Simulation summary

When As substituting for Co in hcp Co (space group P63/mmc) (1 in 36) is calculated with SOGGA (remark: doubtful: it includes the strain energy of another functional's geometry), the substitution energy is -0.4 eV.

When Ca at the Sr position (site 1 of 2) in AuSrP (space group P-6m2) (1 of 12 replaced) is calculated with r2SCAN meta-GGA, the substitution energy is 0.2 eV.

We ran r2SCAN meta-GGA on S at the Se position (site 1 of 4) in Ga2Zn3Se6 (space group R3) (1 of 18 replaced) and found that its substitution energy is -0.3 eV.

We ran r2SCAN meta-GGA on Au at the Zn position in Ga3Zn2Ca (space group P6/mmm) (1 of 12 replaced) and found that its substitution energy is -0.7 eV.

When Al at the Hg position (site 1 of 2) in GaHg2CuS4 (space group I-4) (1 of 8 replaced) is calculated with r2SCAN meta-GGA, the substitution energy is -1.2 eV.

When Rb at the K position (site 2 of 2) in YLaK2O4 (space group P2/m) (1 of 8 replaced) is calculated with SOGGA, the substitution energy is 0.3 eV.

When Ag at the Hg position in HgGeF6 (space group R-3) (1 of 4 replaced) is calculated with HSE06 hybrid DFT (remark: doubtful: it includes the strain energy of another functional's geometry), the substitution energy is 1.4 eV.

When Pb at the Bi position in Bi2Ni (space group Pa-3) (1 of 16 replaced) is calculated with HSE06 hybrid DFT (remark: doubtful: it includes the strain energy of another functional's geometry), the substitution energy is 0.3 eV.